First-principles data

Task: estimate the rev-vdW-DF2 result for O-precovered Mo(110) (8.0 O per nm²) with adsorbed MoO₂Cl (1.12 nm² surface supercell) (remark: the layer rearranges into a higher form than its reference, and a lower one may exist).
Answer: net Bader charge of the adsorbate -1.17 e, change in work function due to adsorption -0.12 eV and upper end of the adsorbate's harmonic vibrational spectrum 741 cm-1

Q: What does rev-vdW-DF2 give for the O adatom on acetylacetonate-covered Ru(0001) (2.5 ligands nm⁻²) (1.59 nm² cell, acac: acetylacetonate)?
A: The net Bader charge of the adsorbate is -0.89 e, the change in work function due to adsorption is -0.02 eV and the upper end of the adsorbate's harmonic vibrational spectrum is 463 cm-1.

Task: estimate the rev-vdW-DF2 result for MoH2 adsorbed on Si-terminated hexagonal MoSi2(10-11) (remark: the surface itself rearranges; an adsorbed atom has sunk below the surface).
Answer: net Bader charge of the adsorbate -0.42 e, work-function difference between the surface with and without the adsorbate, one adsorbate per 1.07 nm² -0.15 eV and upper end of the adsorbate's harmonic vibrational spectrum 1552 cm-1

Q: What does r2SCAN+rVV10 give for SiMe3(NMe2) adsorbed on W(110), with half a layer of O in threefold hollows (2×1) (adsorbed as the whole molecule, 0.88 per square nanometre)?
A: The net Bader charge of the adsorbate is 0.07 e and the adsorbate-induced work function change is -0.65 eV.